First-principles data

| formula | space group | case | theory | remark | result |
|---|---|---|---|---|---|
| HfZrO4 | Pc | vacancy of O next to interstitial H, on the O site with 2 Hf + 1 Zr neighbours at a mean 2.11 Å, net spin 1 μB at charge +2 and 0 μB at charge +1, in a metastable form at charge +1 | HISS | one charge is never the lowest (negative U); the pair isn't bound at some charges; such values missed their lab check | vertical photoluminescence energy for electron capture at charge +2 0.80 eV; vertical excitation energy from the defect level to the CBM, initial charge state +1 2.78 eV |
| system of one F atom and an unsupported 1H-MoS2 monolayer with one vacant S site in its upper face | - | where it lands from above | RPBE-D3(0) on r2SCAN+rVV10 geometries | - | total m_spin 1 Bohr magnetons |